Computed values

HfZrSe2Te2 in P-3m1, trigonal (under biaxial strain of -1.5% in the (0001) plane) was studied in rev-vdW-DF2, where its density of states within about 0.2 eV of the Fermi level equals 0.279 states/eV per atom, its energy relative to the unstrained cell equals 4.621 meV/atom and its mean in-plane stress, positive in tension equals -1.753 GPa.
WCoSi2 in P4/mmm, tetragonal was studied in GGA-PBEsol, where its density of states within about 0.2 eV of the Fermi level equals 0.746 states/eV per atom.